[DFT-HSE06] a Si dangling bond (backed by three N) with As in place of the Si near the interface of Si3N4 on the polar faces of GaN, 1.0 Å into the amorphous Si3N4 from interface 2, the N face, (000-1), of GaN against Si3N4 (remark: one site in one model; shallow levels aren't counted; includes a wider rearrangement of the stack): stable charge with the Fermi level at the VBM of GaN = 1 e, stable charge with the Fermi level at the CBM of GaN = 0.00 e
[TASK] interstitial H in the near-interface region of the Al2SiO5/GaN(0001) system, interface 2: amorphous Al2SiO5 on the (000-1) N-terminated face of GaN, site 3.3 Å into the Al2SiO5, bonded to 1 O at q = +1, to 2 Al at q = -1 (remark: one site in one model; shallow levels aren't counted; includes a wider rearrangement of the stack): stable charge with the Fermi level at the VBM of GaN = 1 e, stable charge with the Fermi level at the CBM of GaN = -1 e
[DFT-HSE06] vacant Al site close to the coherent, pseudomorphic Al0.25Ga0.75N/GaN(0001) interface, distance 4.2 Å into the Al0.25Ga0.75N from interface 1, Ga-face GaN(0001) against Al0.25Ga0.75N, site coordinated by 4 N (remark: one site in one model; shallow levels aren't counted; the defect moves or rebonds away from this site): stable charge with the Fermi level at the VBM of GaN = 4 e, stable charge with the Fermi level at the CBM of GaN = -3 e
[DFT-r2SCAN] interstitial O in the near-interface region of the SiO2/GaN(1-100) system, at a depth of 0.7 Å in amorphous SiO2 from interface 1, first shell of 2 Ga + 1 Si for defect charge +2 and 1 Ga + 1 Si for -2 (remark: one site in one model; shallow levels aren't counted; includes a wider rearrangement of the stack; the defect moves or rebonds away from this site): stable charge with the Fermi level at the VBM of GaN = 2 e, stable charge with the Fermi level at the CBM of GaN = -1 e
[DFT-HSE06] Al2O3/GaN(0001) with C_Ga near the interface, Al2O3/GaN interface 1, gallium-polar (0001) orientation of the GaN, 3.3 Å into the GaN (remark: one site in one model; shallow levels aren't counted; includes a wider rearrangement of the stack): stable charge with the Fermi level at the VBM of GaN = 4 e, stable charge with the Fermi level at the CBM of GaN = -1 e